[PBE+D3(BJ)] As1 O5 V1 in P-1 (remark: doubtful): electron effective mass = 6.15 m0
[PBE] Ba1 O6 Pb1 Ti2 in Pmm2 (remark: doubtful: it relaxed to a cell whose proportions differ from the given one's by over 8%): electron effective mass = 0.84 m0
[rSCAN] O8 Sc1 Si2 Ta1 in I-4m2, +0.75% biaxial strain in the (110) plane: electron effective mass = 1.68 m0
[vdW-DF] SnMgO2 in P4mm: electron effective mass = 0.36 m0
[optB88-vdW] Cl4 K2 Pt1 in P4/mmm (remark: doubtful): electron effective mass = 1.14 m0
[PBEsol] Lu1 O8 Sc1 Ta2 in P2: electron effective mass = 1.87 m0
[r2SCAN+D3(BJ)] ordered AlSe0.5S0.5 in P3m1, +1.5% biaxial strain in the (0001) plane: electron effective mass = 0.51 m0
[r2SCAN] BaPbO3 in Imma: electron effective mass = 0.54 m0